First-principles data

Within PBEsol, Y₂FeC₂ (C2/m, No. 12) (without spin polarization) is found to have a calculated energy band gap of 0.00 eV.
Within PBEsol+SOC, TiSnO₄ (I4̄m2, No. 119) is found to have a calculated energy band gap of 2.34 eV.
Within HSE06, AuCuO (P2₁/m, No. 11) (under biaxial strain of -1% in the (100) plane) is found to have a calculated energy band gap of 1.47 eV.
Within r2SCAN, YbRuSe₃ (Pnma, No. 62) is found to have a calculated energy band gap of 0.00 eV.
Within HSE06, HfTiNi2Si2 (R3m) (-1% biaxial strain in the (0001) plane) is found to have a calculated energy band gap of 0.94 eV.
HgZn₃S₃Te (R3m, No. 160) (under biaxial strain of -0.8% in the (0001) plane) was studied in HSE06, where its calculated energy band gap equals 0.00 eV.
Ti₃Ru₃IrPt₂Sn₃ (Imm2, No. 44) was studied in HSEsol, where its calculated energy band gap equals 0.00 eV.
Ni2AsI (R3m) (at 1 GPa) was studied in r2SCAN+rVV10, where its calculated energy band gap equals 0.00 eV.